First-principles data

When La₂CCl (R3̄m) is calculated with r2SCAN+rVV10, the modulus of elasticity in shear is 36 GPa and the E is 92 GPa. When NaCa₃Fe₃AlSi₈O₂₄ (P1) is calculated with r2SCAN+U, the density is 3.58 g/cm³ and the energy relative to competing phases is 1 meV atom⁻¹. We ran r²SCAN on Ru₄Al₃Ge (ruthenium aluminum germanide) (Pmmm) and found that its density is 8.72 g/cm³, its energy relative to competing phases is 1 meV atom⁻¹, its cohesive energy of the solid is 5.61 eV atom⁻¹ and its DOS(E_F) is 0.67 per eV per atom. We ran r²SCAN on ordered Cs₀.₅Li₀.₅Cl (C2/c) and found that its magnetic moment per atom is 0.00 μ_B/atom. When SrPb2SnTe4 (R-3m) is calculated with HSEsol, the E_f is -0.76 eV atom⁻¹. We ran r²SCAN on Ba₂SeO₅ (Pnma) and found that its bulk modulus K is 73 GPa. When a (150)-oriented surface of HfTi₂C (hafnium titanium carbide) (Cmmm) is calculated with r²SCAN, the work function is 3.85 eV. We ran r²SCAN on a (101)-oriented surface of Rb₂Lu₄Cu₄S₉ (rubidium lutetium copper sulfide) (C2/m) and found that its E_surf is 0.59 J m⁻². We ran HSE06 on langasite-type BTGS and found that its computed bandgap is 5.63 eV. Experiment gives ZnFe2O4 (Fd-3m) an ordered moment of 4 μB (for Fe, 4.2 K). Experiment gives ZnFe2O4 (spinel, Fd-3m) a saturation magnetisation of 0.276 T (film, nanostructure, sputtered, annealed 300 C in air, nanocrystalline, cation-disordered, field in plane). We ran HSE06 on normal spinel zinc ferrite and found that its maximum magnetic moment on an individual atom is 4.06 Bohr magnetons, its volume magnetization μ_0M is 1.55 T and its magnetic energy difference ΔE = E_other − E_FM (lowest-energy other order) is 7 meV per magnetic atom. We ran r²SCAN on LuMn5Al7 (Imm2) and found that its volume per atom is 15.3 Å^3/atom. We ran r²SCAN on ScZr₃N (scandium zirconium nitride) (Pm3̄m) and found that its modulus of elasticity in shear is 64 GPa and its E is 165 GPa. When intermetallic Zr₄Co₂In₄Pb (P2/m) is calculated with r²SCAN, the density is 8.41 g/cm³, the energy relative to competing phases is 11 meV atom⁻¹, the cohesive energy of the solid is 4.42 eV atom⁻¹ and the DOS(E_F) is 0.32 per eV per atom. We ran the RPA on formation and cohesion (on r2SCAN's orbitals) on ScCu4In (F-43m) (remark: from fcc In) and found that its ΔE_f^RPA is -0.305 eV atom⁻¹. We ran r²SCAN on ScB₃O₆ (Ibam) and found that its E_f is -2.85 eV atom⁻¹. When Cr₂Ta₂O₁₁ (chromium tantalum oxide) (R3̄m) is calculated with r2SCAN+rVV10, harmonic (remark: relaxed again to a c axis 13% shorter than its try's), the lowest optical phonon frequency ω_opt(Γ) in r2SCAN (< 0 if imaginary) is -29 cm^-1, the highest zone-centre mode frequency from r²SCAN, neglecting LO–TO splitting is 1091 cm^-1, the DFT (r2SCAN) frequency of the lowest-lying period-doubling lattice mode (imaginary taken as negative) is -55 cm^-1, the r2SCAN imaginary soft-mode frequency (most negative value, 0 if none) is -55 cm^-1 and the maximum phonon frequency (r2SCAN) is 1102 cm^-1. When PbMg₂F₆ (lead magnesium fluoride) (P3̄1m) is calculated with diffusion Monte Carlo on cohesion (with LDA's fixed nodes), the diffusion Monte Carlo cohesive energy is 4.71 eV atom⁻¹. When Si₃Te₂Se (P3̄m1) is calculated with r2SCAN+rVV10, the E_f is 0.22 eV atom⁻¹. When Sr₃Ga₂O₆ (strontium gallium oxide) (I4/mmm) is calculated with r2SCAN+rVV10, the E_f is -2.72 eV atom⁻¹. We ran r²SCAN on SrNiO3 (Pm-3m) and found that its modulus of elasticity in shear is 71 GPa and its E is 186 GPa. When PtVO₄ (platinum vanadium oxide) (I4₁md) is calculated with spin-polarised G0W0 from HSE06, the separation between the conduction band edge and the lowest unoccupied d level in G₀W₀ starting from HSE06 is 0.00 eV. When a (101̄4)-oriented SrAl₂Sb₂O₇ surface (R32) is calculated with r²SCAN, the E_surf is 0.94 J m⁻². When SrMg2H6 (P4/mmm) is calculated with r²SCAN, the volume per atom is 12.7 Å^3/atom. We ran r²SCAN on the (20-1) surface of Sc2Re2B2C (C2/m) and found that its work function is 3.64 eV. When weberite strontium pyroantimonate is calculated with r²SCAN, the E_f is -2.33 eV atom⁻¹. When chalcopyrite zinc silicon arsenide is calculated with HSE06, the HSE06 Young's modulus is 118 GPa, the modulus of elasticity in shear is 47.4 GPa, the bulk modulus K at the HSE06 level is 76 GPa and the polycrystalline Poisson's ratio is 0.241. When CaAgAs (P-62m) is calculated with r²SCAN, the magnetic moment per atom is 0.00 μ_B/atom. We ran r²SCAN on a (101)-oriented surface of HfCoGe (hafnium cobalt germanide) (Pnma) and found that its work function is 3.74 eV. We ran AFQMC on cohesion (with the RPA's size correction) on HgAs₂O₆ (P3̄1m) and found that its auxiliary-field QMC cohesive energy E_coh is 3.785 eV atom⁻¹ and its relative correlation contribution to the cohesive energy is 61 %. When Sr₅Bi₂Te₂S₆ (P3̄m1) is calculated with r2SCAN+rVV10, the E_f is -1.76 eV atom⁻¹. When K₂NaInAs₂ (potassium sodium indium arsenide) (Ibam) is calculated with HSE06, the computed minimum direct energy gap is 1.42 eV. We ran PBEsol on intermetallic MnFe₂Co₃ (P4/mmm) and found that its volume per atom is 11.1 Å^3/atom.